Compound; Case; Functional; Remark; ¹⁷O quadrupole coupling C_Q (eQV_zz/h) [MHz]
a-InGaZnO₄ (low density, 5.24 g/cc); "O atom (bonded to 1 In, 2 Ga and 1 Zn; 3.80 Å from the defect) at an O vacancy (charge +2; the missing O was bonded to 1 Ga and 2 Zn; nearest metals Zn at 1.9 Å, Zn at 2.0 Å, Ga at 2.2 Å, Zn at 3.3 Å and Ga at 3.5 Å)"; HSE06 on r2SCAN geometries; "such values missed their lab check; a learned potential made the glass"; 3.97